DFT results

According to r²SCAN, scandium substituting for lanthanum in La2NiGa8 (Cmmm) (1 in 6) has a density of states within about 0.4 eV of the Fermi energy of 0.416 states/eV per atom. At the HSE12s level, a neutral scandium vacancy in Sc2Zn2Sn (P4/mbm) (30-atom cell) shows a density of states within about 0.4 eV of the Fermi energy of 0.432 states/eV per atom. According to PBEsol, Ni substituting for Pd in LaPd2Al3 (P6/mmm) (1 in 12) has a density of states within about 0.4 eV of the Fermi energy of 0.501 states/eV per atom. According to r2SCAN+rVV10, neutral antisite copper on the aluminum sublattice in ZrCuAl2 (C2/m) (36-atom cell) has a density of states within about 0.4 eV of the Fermi energy of 0.385 states/eV per atom. At the r²SCAN level, zinc substituting for palladium (next to 11 Ag and 1 Pd) in Pd3Ag13 (Amm2) (1 in 6) shows a density of states within about 0.4 eV of the Fermi energy of 0.267 states/eV per atom. According to r2SCAN+SOC, neutral antisite rhodium on the iridium sublattice (site 1 of 2) in Y2Ir4RhB4 (Fmmm) (33-atom cell) has a density of states within about 0.4 eV of the Fermi energy of 0.265 states/eV per atom. According to r²SCAN, mercury substituting for aluminum in Au7Al3 (P63mc) (1 in 12) has a density of states within about 0.4 eV of the Fermi energy of 0.265 states/eV per atom. According to BEEF-vdW, a neutral H interstitial in LaZnSi (I41md) (30-atom cell) has a density of states within about 0.4 eV of the Fermi energy of 0.561 states/eV per atom.